First-principles data

Task: estimate the DFT-HSE06 result for Sc on Hf's site next to interstitial H in monoclinic HfO2 (space group P21/c) (net spin 1 μB at charge -1 and 0 μB at charge -2) (remark: one charge is never the lowest (negative U); the pair isn't bound at some charges; one vibration describes it poorly; the host also self-traps holes; such values missed their lab check).
Answer: emission FWHM at 0 K for hole capture in charge state -2 0.51 eV

Q: What does DD-PBE0 give for interstitial molecular O2 in amorphous gallium zinc oxide (Ga:Zn = 1:2) (at a void-edge site hosting molecular O2 (S = 1) at q = 0, neither O coordinated to a metal) (remark: a learned potential made the glass; not checked against measurements, and a related check on crystals missed; one site in one model; includes a lasting rearrangement of the glass)?
A: The (2-/0) defect level below the bottom of the conduction band is 1.19 eV and the (2-/1-) defect level below the bottom of the conduction band is 1.26 eV.

Q: What does DFT-HSE06 give for NiAs-type CuSn (structure optimized with r2SCAN)?
A: The a-axis ρ₀λ figure of merit in the constant-mean-free-path approximation is 8.64 ×10⁻¹⁶ Ω m², the ρλ along the c axis at constant λ is 10.1 ×10⁻¹⁶ Ω m² and the ratio λ/⟨σ⟩ of mean free path to direction-averaged conductivity (constant λ) is 9.09 ×10⁻¹⁶ Ω m².

Task: estimate the transition-state theory on rev-vdW-DF2//r2SCAN+rVV10 result for the reaction HfCl4 → HfCl3* + Cl* at a full inhibitor layer of hexanethiol (bound by HexSH → C6H13S* + ½ H2; 5.7 per nm²), less one molecule per cell, on pristine Ru(0001) (surface cell area 1.57 nm², p = 10 Pa) (remark: not checked against measurements; from a constrained structure, not a true saddle; the inhibitors move aside, over an unknown barrier; the top may be a constrained point on the way into the layer; with estimated vibrations).
Answer: lg(r_net / s⁻¹) per site, competing pathways excluded, T = 150 °C -11.1, lg(r_net / s⁻¹) per site, competing pathways excluded, T = 250 °C -9.1 and lg(r_net / s⁻¹) per site, competing pathways excluded, T = 350 °C -7.9

Task: estimate the harmonic transition-state theory on RPBE//rev-vdW-DF2 result for CHNH2* → CNH2* + H* on Ni(111).
Answer: base-10 logarithm of the forward reaction rate constant in s⁻¹ at 200 °C 13.0, base-10 logarithm of the forward reaction rate constant in s⁻¹ at 300 °C 13.1, base-10 logarithm of the forward reaction rate constant in s⁻¹ at 400 °C 13.1 and log10(k_rev/s⁻¹) at 300 °C, per site at unit coverages 4.7

Task: estimate the DFT-r2SCAN result for an O atom (bonded to 1 In, 1 Ga and 1 Zn; to 1 In, 2 Ga and 1 Zn without the defect; 2.80 Å from the defect) at interstitial H (charge -1; as H on metal; nearest metals Ga at 1.9 Å, In at 2.0 Å, Zn at 2.5 Å, In at 3.0 Å and In at 3.1 Å) in a-InGaZnO (In:Ga:Zn = 2:1:1) (remark: such values missed their lab check; a learned potential made the glass; usually not the lowest form at this charge).
Answer: NQCC C_Q for ¹⁷O 4.07 MHz and asymmetry parameter of the nuclear quadrupole interaction 0.76

Task: estimate the transition-state theory on rev-vdW-DF2//r2SCAN+rVV10 result for (1,3-cyclohexadiene)(p-cymene)ruthenium adsorbed on OH- and NH-terminated β-Si3N4(0001) (6.0 OH/nm², 6.0 NH/nm²) (surface cell area 1.50 nm², p = 10 Pa) (remark: not checked against measurements; the slab has a lower form).
Answer: lg θ_eq for molecular adsorption at 250 °C, with no reactions considered -8.8

Q: What does DFT-PBEsol give for substitutional Cd in diamond-cubic Ge (space group No. 227) (net charge -2 e)?
A: The distance between Cd and its 4 nearest Ge neighbours is 2.50 Å.

Q: What does LAK on r2SCAN geometries give for an H atom (neighbours Zn at 1.75 Å (which has 4 O); nearest O at 2.52 and 2.56 Å) with the most spin in its sphere at interstitial H (charge 0; as H on metal; nearest metals Zn at 1.8 Å, Zn at 2.3 Å, In at 3.2 Å, Ga at 3.2 Å and In at 3.3 Å) in InGaZnO4 with an amorphous structure (remark: a learned potential made the glass; the structure isn't a minimum in HSE06; this form is never the stable one in HSE06)?
A: The atomic s spin population ρ_s in the PAW sphere is 0.269 electrons.

Task: estimate the CCSD(T)-corrected RPA+rSE//r2SCAN+rVV10 result for SiCl4/Si(100)-(2×1) with OH and H on opposite ends of each dimer and every OH on the same side of the row (molecularly adsorbed at 0.85 per nm²) (remark: not checked against measurements).
Answer: adsorption energy (negative if bound) -0.35 eV

Task: estimate the B2GP-PLYP-D3(BJ)//ωB97X-D3(BJ) result for the gas-phase dissociation Si2H5(NiPr2) → SiH3SiH2NCH(CH3)2 + iPr (parent molecule: (diisopropylamino)disilane) (remark: not checked against measurements).
Answer: bond strength (BDE, 0 K) 3.38 eV

Q: What does transition-state theory on HSE06-D3(BJ)//r2SCAN+rVV10 give for the reaction O-H* + HfCl4 → O-HfCl3* + HCl on 4H-SiC(0001), with one OH on each top Si atom (0.98 nm² cell, gas at 10 Pa) (remark: not checked against measurements; on the hexagonally stacked one of this polytype's two terraces; with estimated vibrations)?
A: The E_a,des of the gaseous product at 250 °C (Arrhenius) is 0.31 eV and the decadic logarithm of the rate constant for release of the gaseous product from the surface in s⁻¹ at 250 °C is 11.6.